According to r²SCAN, Ti2CH2 (P-3m1) (spin-orbit: if heavy) has a phonon-limited resistivity at 300 K along the most conductive direction (r2SCAN, with any spin-orbit correction) of 8.00 μΩ-cm, a r2SCAN electrical resistivity anisotropy ratio (max/min, including any SOC correction) of 1.01, a resistivity due to phonon scattering at 77 K, calculated with Ziman's formula of 0.35 μΩ-cm, a d ln ρ$_e$-ph/dT at T = 300 K (r2SCAN, SOC-corrected where applicable) of 0.515 % per K, an electron transport relaxation time τ$_{tr}$ at 300 K (Drude model, r2SCAN, incl. any SOC correction) of 41.8 fs and a bare plasma frequency from the r2SCAN functional, after any correction for spin-orbit effects of 3.82 eV.
At the anisotropic Eliashberg theory in r2SCAN level, skutterudite nickel triphosphide shows an anisotropic Eliashberg T$_c$ (r2SCAN, with any spin-orbit correction) of 5.2 K.
At the perturbation theory (r2SCAN) level, MgSb$_2$Te$_2$Se$_2$ (R$\bar{3}$m) (temperature: 600, bands: hse06, carriers: electrons, doping: 19) shows an electronic contribution to the dielectric constant as entered in AMSET of 15.7.
At the HSE level, lithium molybdenum oxide (LiMo$_3$O$_6$) (P6$_3$22) shows a calculated band gap of 0.00 eV.
According to r²SCAN, YW4C4 (I4/m) has a shear modulus G of 96 GPa and a Young's modulus of 254 GPa.
At the r²SCAN level, CaLa(O$_2$)$_2$F (P1) shows a ρ of 4.73 g/cm^3, a signed distance to the hull of all other phases (positive above) of 116 meV/atom and a cohesion energy of 5.21 eV/atom.
At the r²SCAN level, BeScAlSnO$_6$ (Pna2$_1$) shows a calculated band gap of 4.29 eV.
At the r2SCAN+rVV10 level, Cu7Ni2Te12 (P-31m) shows a ρ of 7.71 g/cm^3, a signed distance to the hull of all other phases (positive above) of 79 meV/atom, a cohesion energy of 3.31 eV/atom and a density of states at the Fermi level of 0.55 per eV per atom.
At the r²SCAN level, TaO(AsO$_4$) (Cc) shows an incompressibility of 68 GPa.
At the ensemble Monte Carlo (on r2SCAN's valleys corrected by HSE06) level, GaSCl (P3m1) (bands: hse06, direction: fastest, kelvin: 300, field: 100, length: 50) shows an electron ⟨v⟩ over the first 50 nm travelled at F = 100 kV/cm of 1.16 10⁷ cm/s and a μ$_e$ along the field (Monte Carlo) of 140 cm2/V·s.
According to HSEsol, cobalt iron selenide (CoFeSe$_2$) (P$\bar{4}$m2) has a maximum atomic magnetic moment μ$_{max}$ of 3.44 μB, a μ$_{0M}$ of 0.00 T and a ferromagnetic stabilization energy relative to the lowest competing magnetic order of -126 meV per magnetic atom.
At the r2SCAN+rVV10 level, PtGeS (P2$_1$3) shows a ρ of 9.79 g/cm^3, a signed distance to the hull of all other phases (positive above) of 18 meV/atom and a cohesion energy of 5.09 eV/atom.
According to r²SCAN, Ti2V3C5 (C2/m) has a shear modulus G of 218 GPa and a Young's modulus of 527 GPa.
At the HSE06 with spin-orbit coupling where it matters, over all directions level, rock-salt calcium monotelluride shows an effective mass of electrons of 0.36 m0.
At the r2SCAN+rVV10 level, lithium tantalum molybdenum nitride (LiTa$_8$Mo$_4$N$_{16}$) (P4/mmm) shows a net spin moment of 0.00 Bohr magnetons per atom.
At the HSEsol level, Mg2SeS (P-4m2) shows a net spin moment of 0.00 Bohr magnetons per atom.
According to r2SCAN+rVV10, barium silver phosphide (BaAgP) (P6$_3$/mmc) has an a-axis lattice thermal conductivity at 300 K (r2SCAN, phonon BTE) of 4.26 W/mK, a κ$_{ph}$(300 K) parallel to b from the Peierls–Boltzmann equation at the r²SCAN level of 4.26 W/mK, a r2SCAN BTE lattice thermal conductivity along c at 300 K of 4.36 W/mK, a mean free path above which phonons carry half of the heat at 300 K (Boltzmann transport, r²SCAN) of 22.4 nm, a directionally averaged lattice thermal conductivity κ$_l$ at 300 K for a monoisotopic composition (Peierls–Boltzmann equation, r2SCAN) of 4.34 W/mK and a Γ$_{4ph}$/Γ$_{total}$ of heat-carrying phonons at 300 K (r2SCAN, BTE) of 13.0 %.
At the r²SCAN level, the (010) surface of CsNbO2F2 (Pc) shows a surface energy σ of 0.32 J/m2.
According to r2SCAN+rVV10, the (072) Be$_2$B$_3$C$_2$N$_7$ surface (P1) (remark: may be polar) has a surface energy σ of 2.80 J/m2.
According to r²SCAN, lanthanum orthotantalate (LaTaO$_4$) (C2/c) has an incompressibility of 136 GPa.
At the r²SCAN level, Be$_5$O$_5$H (Cm) shows an optical dielectric constant calculated with r2SCAN of 2.85.
According to Boltzmann transport in two models of scattering (r2SCAN's bands fitted to HSE06's, with spin-orbit coupling), tetragonal indium(II) telluride has a two-signed thermopower at 300 K of 10 μV/K.
According to HSE, lutetium zinc hafnium nitride (LuZnHfN$_3$) (R3m) has a calculated lowest direct bandgap of 3.23 eV.
At the r2SCAN+rVV10 level, the (311) facet of magnesium rhodium selenide (MgRh$_2$Se$_4$) (Fd$\bar{3}$m) (remark: may be polar) shows a surface energy σ of 1.05 J/m2.